First-principles data

Cs5HBr2F2 (No. 12) by GGA-PBEsol (remark: doubtful: the cell and its end members may not have kept one structure) -> mixing energy relative to Cs5HF4 and Cs5HBr4 in the C2/m structure 37.78 meV atom⁻¹